Simulation summary

When BaNiSi [Pnma] is calculated with r²SCAN, the density is 5.02 g/cm³, the energy above competing phases is 6 meV/atom, the cohesive energy is 4.30 eV/atom and the states at Fermi level is 0.64 per eV per atom.

We ran r²SCAN on AcNiGe2 [Cmcm] and found that its density is 8.53 g/cm³, its energy above competing phases is 62 meV/atom, its cohesive energy is 4.65 eV/atom and its states at Fermi level is 0.51 per eV per atom.

We ran r²SCAN on Sr2(PO4)I [P2_1/c] and found that its density is 4.12 g/cm³ and its energy above competing phases is -26 meV/atom.

When LiBaPt [P6_3/mmc] is calculated with PBE, the density is 7.29 g/cm³, the energy above competing phases is 14 meV/atom, the cohesive energy is 3.58 eV/atom and the states at Fermi level is 0.58 per eV per atom.

When ThCoGe2 [Cmcm] is calculated with PBEsol, the density is 10.06 g/cm³ and the states at Fermi level is 0.54 per eV per atom.

We ran r2SCAN+rVV10 on TlSnCl3 [Pnma] and found that its density is 5.09 g/cm³, its energy above competing phases is 7 meV/atom and its cohesive energy is 3.18 eV/atom.

When CeRh2In [Fm-3m] is calculated with PBE, the density is 9.95 g/cm³, the energy above competing phases is 9 meV/atom, the cohesive energy is 5.15 eV/atom and the states at Fermi level is 1.83 per eV per atom.

As measured, MoB2 (R-3m) has a density of 7.12 g/cm³ (rhomb). As measured, MoB2 (phase not stated) has a cohesive energy of 446.1 kcal/mol (derived from formation enthalpy at 298 K). When beta-MoB2 is calculated with r2SCAN+rVV10, the density is 7.16 g/cm³, the energy above competing phases is -56 meV/atom, the cohesive energy is 6.66 eV/atom and the states at Fermi level is 0.30 per eV per atom.

We ran r2SCAN+rVV10 on NiPdIn2 [Fm-3m] and found that its density is 10.15 g/cm³, its cohesive energy is 3.99 eV/atom and its states at Fermi level is 0.37 per eV per atom.

We ran r2SCAN+rVV10 on Tl3OBr [P63/mmc] and found that its density is 8.88 g/cm³, its energy above competing phases is 9 meV/atom and its cohesive energy is 3.06 eV/atom.

We ran LDA on NaLi3SiO4 [P1] and found that its density is 2.61 g/cm³.

We ran r²SCAN on D023-ZrGa3 and found that its density is 7.32 g/cm³, its energy above competing phases is -60 meV/atom, its cohesive energy is 4.07 eV/atom and its states at Fermi level is 0.21 per eV per atom.

We ran optB86b-vdW on NbTeSe4 [Cmc21] and found that its density is 5.70 g/cm³, its energy above competing phases is 63 meV/atom and its states at Fermi level is 0.36 per eV per atom.

We ran r²SCAN on Ba2CdAs2 [Ibam] and found that its density is 5.42 g/cm³, its energy above competing phases is 37 meV/atom and its cohesive energy is 3.30 eV/atom.

When TlLaTe4 [P4/nbm] is calculated with r2SCAN+rVV10, the density is 6.79 g/cm³, the energy above competing phases is 23 meV/atom and the cohesive energy is 3.67 eV/atom.

When Ir2ZnB [P6_3/mmc] is calculated with r²SCAN, the density is 15.58 g/cm³, the energy above competing phases is 29 meV/atom, the cohesive energy is 5.76 eV/atom and the states at Fermi level is 0.35 per eV per atom.